With HSE06 ΔSCF on r²SCAN+rVV10 geometries, we obtain for a surface N atom (bonded to 3 Ga, and to B of the adsorbate; level with the adsorbate-free surface's top heavy atom) beside intact adsorbed BF3 on bare GaN(10-10) (coverage 1.01 per nm²) (remark: its lab check passed, but had no case like this; partly dissociated, with a bond stretched by over 18%) a N 1s binding energy (referenced to the vacuum level of the adsorbate-free surface, calibrated to one measured line) of 402.39 eV and a N 1s relative binding energy (substrate line set to zero) of 0.60 eV. With r2SCAN, we obtain for a Zn atom (bonded to 5 O; 3.70 Å from the defect) at interstitial H (charge +1; as a hydroxyl; nearest metals Zn at 2.2 Å, Zn at 2.3 Å, Zn at 2.5 Å, Zn at 2.8 Å and Zn at 2.9 Å) in a-InZnO (In:Zn = 1:5) (remark: such values missed their lab check; a learned potential made the glass) a zinc-67 quadrupolar coupling C_Q of 24.1 MHz and an asymmetry parameter of the nuclear quadrupole interaction of 0.56. With r2SCAN, we obtain for an O atom (bonded to 3 Ga; 2.55 Å from the defect) (the higher in coupling of 2 such) at an O vacancy holding one H (charge +1; as H on metal; the missing O was bonded to 3 Ga; nearest metals Ga at 1.9 Å, Ga at 2.1 Å, Ga at 2.1 Å, Ga at 3.0 Å and Ga at 3.2 Å) in Ga₂O₃ (amorphous) (remark: such values missed their lab check; a learned potential made the glass; the sign means little, as η is near 1) a ¹⁷O quadrupole coupling C_Q (eQV_zz/h) of 5.16 MHz and an asymmetry parameter of the nuclear quadrupole interaction of 0.90. With r2SCAN, we obtain for an O atom (bonded to 1 In and 2 Ga; 2.47 Å from the defect) at an O vacancy (charge +2; the missing O was bonded to 1 In and 3 Ga; nearest metals Ga at 2.2 Å, Ga at 2.3 Å, Ga at 2.3 Å, In at 2.7 Å and Ga at 3.0 Å) in amorphous In-Ga oxide (In:Ga = 1:1) (remark: not checked against measurements; a learned potential made the glass; without the cell's charged background, about 0.2 eV higher per unit of positive charge; with the core hole its sign may differ) a ΔE_B(O 1s, initial state) with respect to the pristine-film O average of 0.03 eV and a defect-induced initial-state shift in the O 1s binding energy of the same atom of 0.51 eV. Calculations on the reaction MoO2(acac)2* + O* → MoO2(CH3C(O)CC(CH3)O)(acac)* + OH* on Mo(110) precovered with 4.6 O per nm² (1.75 nm² cell, acac: acetylacetonate) with harmonic transition-state theory on rev-vdW-DF2 (remark: this method missed its lab check on clean surfaces' barriers; may be too fast, as any rise to the separated fragments isn't counted) yield a common logarithm of the rate constant of the forward reaction in s⁻¹ per site, at 200 °C and unit coverages of 0.9, a common logarithm of the rate constant of the forward reaction in s⁻¹ per site, at 300 °C and unit coverages of 3.0 and a common logarithm of the rate constant of the forward reaction in s⁻¹ per site, at 400 °C and unit coverages of 4.6. Calculations on H₃PO₄ attack on the Hf-O bond of the cluster Hf(OH)₃-OZr(OH)₃ representing doped or mixed HfO₂, aqueous phase (3 further explicit waters, etchant at 1 mol/L, a path on which the metal first binds the new group) with ωB97M-V/SMD//B3LYP-D4 (remark: this method missed its lab check; in ωB97M-V/SMD it lies below a neighboring minimum, so is no barrier from that side; a structure keeps a stray imaginary mode; includes the metal's uptake of water; the metal may hold too few waters; forms with a further bridge, which can be much lower, were left out) yield a G(TS2) − G(separated reactants) for H transfer at 25 °C of -114.2 kJ/mol. With r²SCAN on HSE06 geometries, we obtain for Al on Y's site next to Ge on Y's site in cubic Y2O3 in Ia-3 (charge 0, spin 1/2, on the Y site with 6 O at a mean 2.28 Å and the Y site with 6 O at a mean 2.28 Å, about C1 symmetry, nucleus: Ge with 3 O at 1.82 to 1.89 Å, part of the defect and with the most spin) (remark: this charge is never the stable one) a ⁷³Ge quadrupolar coupling constant of 20.0 MHz and a site spin magnetisation (Voronoi-cell integration) of 0.484 electrons. With optB86b-vdW on r²SCAN geometries, we obtain for Mo migration by the vacancy mechanism in Ru2Al3 in I4/mmm (on Ru's site, paired with a vacancy of Ru) (remark: the same calculation in r2SCAN missed its lab check; an upper bound) an activation energy for diffusion with a frozen-in vacancy concentration of 2.80 eV. With r2SCAN, we obtain for P migration by the interstitial mechanism in CoAl in Pm-3m (at the highest saddle for diffusion in three dimensions, P next to 2 Co and 3 Al, host Al displaced off the lattice sites) (remark: run without spin, though r2SCAN would give the crystal moments) a q_Bader(P) of -1.47 e and a V_Bader(P) of 15.5 Å³. Calculations on the gas-phase protolysis Mo(CH2CHCH2)Cp(CO)2 + CH3CH(CH3)OH → Mo(CH3CH(CH3)O)Cp(CO)2 + CH3CHCH2 with r²SCAN-D4//ωB97X-D3(BJ) (remark: the same calculation in ωB97M-V missed its lab check on transition metals' reaction enthalpies) yield an enthalpy change of the reaction at 298 K of 33.9 kJ/mol. Calculations on the etch step Cl2(g) → Cl (held as an anion, near the surface but with no covalent bond to it) + Cl (on the site's neighbour Ge and the site's own Si), with the surface's Ge-Si (the named bond) parted (the first reaction of Cl2 near the Si-Ge dimer bond of (*Ge)2(*GeCl)SiCl) on chlorine-passivated Si₀.₅Ge₀.₅(100)-2×1 surface with a single Cl bonded to every dimer atom (near the site: one Ge that starts bonded to Cl at 2.16, Si at 2.40, Si at 2.41 and Si at 2.46 Å, 1.22 nm² cell) with RPBE//r²SCAN+rVV10 (remark: not checked against measurements; one random arrangement of the alloy) yield an energy of adsorption before reaction (negative = favourable) of 0.10 eV and a reaction energy from separated reactants to product of 0.75 eV. With HSE06 (partly with r²SCAN force constants) + T-matrix and Boltzmann transport, we obtain for the Pᵢ defect in aluminum arsenide (charge -1, no free-carrier scattering, 1e20 defects/cm³) (remark: the same calculation in r2SCAN missed its lab check on dopants that give free carriers; the defect's scattering is probably a little low; from a small supercell, whose images affect the defect strongly) a 300 K lattice thermal conductivity with phonon MFPs boundary-limited to 20 nm of 6.33 W/mK, a 300 K lattice thermal conductivity with phonon MFPs boundary-limited to 100 nm of 12.0 W/mK and a 300 K lattice thermal conductivity with phonon MFPs boundary-limited to 1000 nm of 19.4 W/mK.